Computed values

Mg$_{3}$WRh$_{4}$ (space group P4/mmm, No. 123) / r2SCAN meta-GGA / colour CIELAB (L*): 79 / colour CIELAB (a*): 1 / colour CIELAB (b*): 5 / colour CIELAB (C*): 5
Ca6Sb3O2 (space group I4/mmm) / r²SCAN+rVV10 / colour CIELAB (L*): 52 / colour CIELAB (a*): -5 / colour CIELAB (b*): -7 / colour CIELAB (C*): 9
NbVPd (space group P-1, No. 2) / r2SCAN meta-GGA / colour CIELAB (L*): 83 / colour CIELAB (a*): -1 / colour CIELAB (b*): 3 / colour CIELAB (C*): 4
V3Rh3Ir2 (space group Immm) / r2SCAN meta-GGA / colour CIELAB (L*): 86 / colour CIELAB (a*): 0.00 / colour CIELAB (b*): -1 / colour CIELAB (C*): 1
Zr$_{6}$MoZn (space group I4/mmm, No. 139) / r2SCAN meta-GGA / colour CIELAB (L*): 81 / colour CIELAB (a*): 1 / colour CIELAB (b*): 4 / colour CIELAB (C*): 4
Ba$_{5}$La$_{3}$Te$_{8}$ (space group R-3m, No. 166) / r²SCAN+rVV10 / colour CIELAB (L*): 44 / colour CIELAB (a*): -1 / colour CIELAB (b*): -17 / colour CIELAB (C*): 17
MgPd7Te2 (space group I4/mmm) / r2SCAN meta-GGA / colour CIELAB (L*): 83 / colour CIELAB (a*): 0.00 / colour CIELAB (b*): 5 / colour CIELAB (C*): 5
ZrZnIn (space group Amm2, No. 38) / r2SCAN meta-GGA / colour CIELAB (L*): 74 / colour CIELAB (a*): 0.00 / colour CIELAB (b*): -1 / colour CIELAB (C*): 1
CaYNi$_{2}$Al$_{4}$ (space group Amm2, No. 38) / r2SCAN meta-GGA / colour CIELAB (L*): 76 / colour CIELAB (a*): 0.00 / colour CIELAB (b*): -2 / colour CIELAB (C*): 2
Cu6GaAl (space group Pmm2) / r2SCAN meta-GGA / colour CIELAB (L*): 86 / colour CIELAB (a*): 3 / colour CIELAB (b*): 32 / colour CIELAB (C*): 32
CaY$_{3}$Pd$_{12}$ (space group P4/mmm, No. 123) / r2SCAN meta-GGA / colour CIELAB (L*): 74 / colour CIELAB (a*): -2 / colour CIELAB (b*): -8 / colour CIELAB (C*): 9
Ca$_{3}$Cu$_{3}$Ge (space group C2/m, No. 12) / r2SCAN meta-GGA / colour CIELAB (L*): 80 / colour CIELAB (a*): -1 / colour CIELAB (b*): 8 / colour CIELAB (C*): 9